HBr adsorbed on Si/Ti-terminated C54-TiSi2(131) (axes a < b < c); optB88-vdW//rev-vdW-DF2 (remark: the same calculation in rev-vdW-DF2 missed its lab check; some starts fell apart, so it may be short-lived); adsorption energy (negative if bound): -0.71 eV
CHF3 on pristine hexagonal wurtzite ZnO(10-10), coverage 0.75 per nm², intact; RPBE-D3//r²SCAN+rVV10 (remark: not checked against measurements); adsorption energy (negative if bound): -0.38 eV
N(CH3)2-precovered (2.7 nm⁻²), Si-terminated CoSi2(111) with adsorbed Co(CH2CHCH2)(CO)3, 1.49 nm² cell; rev-vdW-DF2 (remark: this method missed its lab check on clean surfaces); adsorption energy (negative if bound): -0.70 eV; change in adsorption energy from the clean surface (positive if weaker): -0.14 eV
NH2 adsorbed on bare monoclinic ZrO2(001), coverage 0.93 per nm², intact; RPBE-D3//r²SCAN+rVV10 (remark: not checked against measurements; the surface is metastable, as it has a lower form); adsorption energy (negative if bound): -1.41 eV
SiMe3(NMe2) adsorbed on bare rutile GeO2(110), coverage 0.93 per nm², intact; r²SCAN+rVV10 (remark: not checked against measurements; depends on the slab's thickness; at best metastable, as a reacted form is lower in r2SCAN+rVV10); adsorption energy (negative if bound): -1.31 eV
MoOCl3 adsorbed on Mo(110) precovered with 8.0 Cl per nm², 1.12 nm² cell; r²SCAN+rVV10//rev-vdW-DF2 (remark: the same calculation in rev-vdW-DF2 missed its lab check on clean surfaces; the layer rearranges into a higher form than its reference, and a lower one may exist); adsorption energy (negative if bound): -1.04 eV
XeF2 on GaN(0001) with the top Ga atoms 75% NH2- and 25% NH3-covered, coverage 0.95 per nm², intact; ωB97M-V//r²SCAN+rVV10 (remark: not checked against measurements; the slab has an unscreened polarization field; at best metastable, as a reacted form is lower in r2SCAN+rVV10); adsorption energy (negative if bound): -0.34 eV
SiMe3(NMe2) adsorbed on fluorinated hexagonal La2O3(0001), with 15.0 F per nm², coverage 0.83 per nm², intact; RPBE-D3//r²SCAN+rVV10 (remark: not checked against measurements; one of several forms of this termination; the surface is metastable, as it has a lower form); adsorption energy (negative if bound): -1.06 eV
WOF4 adsorbed on the silicon-terminated (112) face of tetragonal WSi2 already covered with 12.9 oxygen atoms per square nanometer, 1.24 nm² cell; RPBE//rev-vdW-DF2 (remark: the same calculation in rev-vdW-DF2 missed its lab check on clean surfaces; the surface itself rearranges; it may split as it lands; may include a further rebuilding of the surface); adsorption energy (negative if bound): 0.20 eV; change in adsorption energy from the clean surface (positive if weaker): 0.22 eV
Al(CH3)3 adsorbed on Al-terminated γ-TiAl(110) precovered with 4.4 N(CH3)2 per nm², 1.37 nm² cell; r²SCAN+rVV10//rev-vdW-DF2 (remark: the same calculation in rev-vdW-DF2 missed its lab check on clean surfaces; an adsorbed state may be short-lived; it may split as it lands; the slab's lower magnetic state isn't used); adsorption energy (negative if bound): -0.50 eV
MoO2Cl2/4H-SiC(11-20) (bare), coverage 0.93 per nm², intact; RPBE-D3//r²SCAN+rVV10 (remark: the same calculation in r2SCAN+rVV10 missed its lab check; partly dissociated, with a bond stretched by over 18%); adsorption energy (negative if bound): -4.16 eV
Al(CH3)2Cl on Al/Sc-terminated Al3Sc(111) with preadsorbed acac (2.5 nm⁻²), 2.03 nm² cell, acac: acetylacetonate; rev-vdW-DF2 (remark: this method missed its lab check on clean surfaces); adsorption energy (negative if bound): -1.34 eV
SiH3CH3 adsorbed on the CH3-precovered (5.2 nm⁻²), Ni/Si-terminated NiSi(111) surface, 1.16 nm² cell; r²SCAN+rVV10//rev-vdW-DF2 (remark: the same calculation in rev-vdW-DF2 missed its lab check on clean surfaces); adsorption energy (negative if bound): -0.27 eV; change in adsorption energy from the clean surface (positive if weaker): 0.15 eV
O2 adsorbed on bare β-Si3N4(10-10), coverage 0.76 per nm², intact; r²SCAN+rVV10 (remark: not checked against measurements; a bond of the surface opens); adsorption energy (negative if bound): -4.31 eV
CO2 adsorbed on Al-terminated Ni2Al3(10-11); rev-vdW-DF2 (remark: this method missed its lab check); adsorption energy (negative if bound): -1.88 eV; formation energy (against H2O(g), CH4(g) and H2(g)): 0.10 eV
N(CH3)2-precovered (3.6 nm⁻²), Al-terminated Al3Ti(110) with adsorbed Al(CH3)3, 1.4 nm² cell; rev-vdW-DF2 (remark: this method missed its lab check on clean surfaces; an adsorbed state may be short-lived; it may split as it lands); adsorption energy (negative if bound): -0.51 eV
SiH2I2 adsorbed on Si-terminated MnP-type RhSi(011) (axes b < a < c) precovered with 8.2 I per nm², 1.58 nm² cell; r²SCAN+rVV10//rev-vdW-DF2 (remark: the same calculation in rev-vdW-DF2 missed its lab check on clean surfaces); adsorption energy (negative if bound): -0.58 eV
trisilylamine adsorbed on Si(100)-(2×1), with one F on each dimer atom, coverage 0.85 per nm², intact; rev-vdW-DF2//r²SCAN+rVV10 (remark: not checked against measurements; at best metastable, as a reacted form is lower in r2SCAN+rVV10); adsorption energy (negative if bound): -0.43 eV
SF6 on clean monoclinic HfO2(001), coverage 0.95 per nm², intact; HSE06-D3//r²SCAN+rVV10 (remark: not checked against measurements; the surface is metastable, as it has a lower form); adsorption energy (negative if bound): -0.34 eV
acetic acid adsorbed on Ge(110), with one H on each top Ge atom, coverage 0.74 per nm², intact; ωB97M-V//r²SCAN+rVV10 (remark: not checked against measurements); adsorption energy (negative if bound): -0.29 eV
BH2OC(CF3)(CHC(CF3)(O)) on Rh(100); RPBE//rev-vdW-DF2 (remark: the same calculation in rev-vdW-DF2 missed its lab check; a lower, chelated state may have been missed; some starts fell apart, so it may be short-lived); adsorption energy (negative if bound): -0.38 eV; formation energy (against BH3(g), H2O(g), CH4(g), HF(g) and H2(g)): 9.66 eV
TaCl5 adsorbed on bare Pd(111), coverage 0.95 per nm², intact; r²SCAN+rVV10 (remark: this method missed its lab check); adsorption energy (negative if bound): -2.92 eV
SiH2Cl2 adsorbed on Ru/Si-terminated CsCl-type RuSi(110) precovered with 3.1 PF3 per nm², 0.97 nm² cell; optB88-vdW//rev-vdW-DF2 (remark: the same calculation in rev-vdW-DF2 missed its lab check on clean surfaces; it may split as it lands); adsorption energy (negative if bound): -1.13 eV
SiH2Cl2 adsorption on GaAs(110) bearing Ga–OH and As–H terminations, one per top atom, coverage 0.74 per nm², intact; ωB97M-V//r²SCAN+rVV10 (remark: not checked against measurements; the surface is metastable, as it has a lower form; at best metastable, as a reacted form is lower in r2SCAN+rVV10); adsorption energy (negative if bound): -0.72 eV
PH3 adsorbed on the clean NiO(100) surface, coverage 0.73 per nm², intact; r²SCAN+rVV10 (remark: not checked against measurements; no Hubbard U); adsorption energy (negative if bound): -0.82 eV
atomic I adsorbed on Ru(0001) precovered with 1.3 dmbd per nm², 1.59 nm² cell, dmbd: 2,3-dimethylbutadiene; r²SCAN+rVV10//rev-vdW-DF2 (remark: the same calculation in rev-vdW-DF2 missed its lab check on clean surfaces); adsorption energy (negative if bound): -3.80 eV
fluorinated α-Al2O3(1-102) (8.2 nm⁻² terminal F, 8.2 nm⁻² bridging F) with adsorbed WF6, coverage 0.82 per nm², intact; RPBE-D3//r²SCAN+rVV10 (remark: not checked against measurements; the surface is metastable, as it has a lower form; a bond of the surface opens); adsorption energy (negative if bound): -0.64 eV
PF3-precovered (3.0 nm⁻²), Si-terminated Mo3Si(110) with adsorbed Si2Cl6, 1.35 nm² cell; optB88-vdW//rev-vdW-DF2 (remark: the same calculation in rev-vdW-DF2 missed its lab check on clean surfaces); adsorption energy (negative if bound): -0.87 eV
Cl2 adsorbed on fluorinated bixbyite In2O3(111), with 3.4 bridging F per nm², coverage 0.56 per nm², intact; HSE06-D3//r²SCAN+rVV10 (remark: not checked against measurements); adsorption energy (negative if bound): -0.60 eV
SiH3(NiPr2) on fluorinated anatase-phase TiO2(101) with terminal and bridging F densities of 5.2 and 5.2 nm⁻², coverage 0.86 per nm², intact; r²SCAN+rVV10 (remark: not checked against measurements; the gap nearly closes, so it's sensitive to the cell and method); adsorption energy (negative if bound): -0.83 eV
I adatom on Co/Si-terminated CoSi(100) with 3.4 CO per nm² preadsorbed, 1.17 nm² cell; optB88-vdW//rev-vdW-DF2 (remark: the same calculation in rev-vdW-DF2 missed its lab check on clean surfaces); adsorption energy (negative if bound): -2.76 eV; change in adsorption energy from the clean surface (positive if weaker): -0.07 eV
CH3CH2CH3 on Al-terminated ZrAl3(110) with the ZrAl₃-type (D0₂₃) structure; optB88-vdW//rev-vdW-DF2 (remark: the same calculation in rev-vdW-DF2 missed its lab check); adsorption energy (negative if bound): -0.36 eV; formation energy (against CH4(g) and H2(g)): 0.98 eV